First-principles data

Cu2Ir2Ni7 [P-1] by r²SCAN → ρλ along the worst axis 15.9 ×10⁻¹⁶ Ω m², transport spin polarization 46 %
BiCa2GaP [P2_1/m] by r²SCAN+rVV10 → ρλ along the worst axis 75.8 ×10⁻¹⁶ Ω m²
Nb12MnAl3 [Pmmm] by r²SCAN → ρλ along the worst axis 17.3 ×10⁻¹⁶ Ω m², transport spin polarization -16 %
Ga3Hf2Zn [Cmmm] by r²SCAN → ρλ along the worst axis 17.9 ×10⁻¹⁶ Ω m²
Mg2NiPdRh2Zn2 [P-4m2] by r²SCAN → ρλ along the worst axis 14.4 ×10⁻¹⁶ Ω m²
FeSi2V5 [P-4m2] by r²SCAN → ρλ along the worst axis 29.1 ×10⁻¹⁶ Ω m²
Bi4Pd2Pt [R-3m] by r²SCAN → ρλ along the worst axis 14.2 ×10⁻¹⁶ Ω m²
AgGaIn2 [Amm2] by r²SCAN → ρλ along the worst axis 11.1 ×10⁻¹⁶ Ω m²
Ga2SrY2 [P4/mbm] by r²SCAN → ρλ along the worst axis 78.8 ×10⁻¹⁶ Ω m²
NSc3Zn [Cmmm] by r²SCAN → ρλ along the worst axis 91.5 ×10⁻¹⁶ Ω m²
Co4Ni5 [I4/m] by r²SCAN → ρλ along the worst axis 10.0 ×10⁻¹⁶ Ω m², transport spin polarization 65 %
MnPdRh2S8 [P2/m] by r²SCAN → ρλ along the worst axis 29.9 ×10⁻¹⁶ Ω m², transport spin polarization -28 %
InSe2Y3 [Immm] by r²SCAN+rVV10 → ρλ along the worst axis 46.1 ×10⁻¹⁶ Ω m²
La8Pt2Rh3 [C2/m] by r²SCAN → ρλ along the worst axis 41.9 ×10⁻¹⁶ Ω m²
Rh4Sb3Te5 [R3] by r²SCAN → ρλ along the worst axis 43.7 ×10⁻¹⁶ Ω m²
In2Mg3Sc3 [Pm] by r²SCAN → ρλ along the worst axis 29.3 ×10⁻¹⁶ Ω m²